First-principles data

| Formula | Symmetry | Functional | Result |
|---|---|---|---|
| Na2Mn2Cl7 | #12 | r2SCAN+U+rVV10 shifted to the HSE06 gap | refractive index at 589 nm (at 18° from a) 0.28; refractive index at 589 nm (at 28° from c) 1.62; refractive index at 589 nm (at 20° from b) 1.68 |
| FrNiVF6 | Imma | r2SCAN+U shifted to the HSE06 gap | refractive index at 589 nm (along a) 1.57; refractive index at 589 nm (along b) 1.54; refractive index at 589 nm (along c) 1.57 |
| Li3InH6 | #14 | r2SCAN shifted to the HSE06 gap | refractive index at 589 nm (along b) 2.05; refractive index at 589 nm (at 27° from a) 2.11; refractive index at 589 nm (at 61° from c) 2.12 |
| (NH4)2Nd2(CO3)(C2O4)3·2H2O | #2 | r2SCAN+rVV10 shifted to the HSE06 gap | refractive index at 589 nm (at 18° from a) 1.62; refractive index at 589 nm (at 21° from b) 1.63; refractive index at 589 nm (at 40° from c) 1.70 |